First-principles data

C2H2 adsorbed on Si-terminated ZrSi2(021) (axes c < a < b) | rev-vdW-DF2 | shortest bond from adsorbate C to surface Si 1.89 Å | shortest bond from adsorbate C to surface Zr 2.59 Å | C-H bond length within the adsorbate 1.10 Å | C-C bond length within the adsorbate 1.38 Å
CH3 adsorbed on Ni-terminated δ-Ni2Si(100) (axes b < a < c) precovered with 13.4 Si per nm², 1.05 nm² cell | rev-vdW-DF2 (remark: the surface itself rearranges) | shortest bond from adsorbate C to surface Si 1.89 Å | C-H bond length within the adsorbate 1.10 Å
CH2CHCH2 on Si-terminated IrSi(011) (cell axes b < a < c) pre-covered with 15.3 Si/nm², slab area 1.57 × 10⁻¹⁴ cm² per cell | rev-vdW-DF2 (remark: the surface itself rearranges; an adsorbed state may be short-lived; the layer is metastable) | shortest bond from adsorbate C to surface Si 1.94 Å | C-H bond length within the adsorbate 1.10 Å | C-C bond length within the adsorbate 1.57 Å
cyclo[CCCHCHCHCH]/C54-TiSi2(131), Si/Ti termination, axes a < b < c | rev-vdW-DF2 | shortest bond from adsorbate C to surface Si 1.89 Å | shortest bond from adsorbate C to surface Ti 2.22 Å | longest C-C bond length within the adsorbate 1.44 Å